At the r2SCAN+rVV10 level, Si(nPr)Cl3 adsorbed on hydroxylated monoclinic HfO2(-111), with 2.3 terminal OH and 2.3 bridging OH per nm² (coverage 0.76 per nm², intact) (remark: at best metastable, as a reacted form is lower in r2SCAN+rVV10) shows a shortest bond from adsorbate Cl to surface Hf of 2.68 Å, a shortest bond from adsorbate Si to surface O of 1.71 Å, a shortest donor-H-to-acceptor distance in O-H···Cl hydrogen bonds from the surface of 2.24 Å, a largest Si-Cl bond length change upon adsorption of 0.282 Å and a largest Si-C bond length change upon adsorption of 0.016 Å.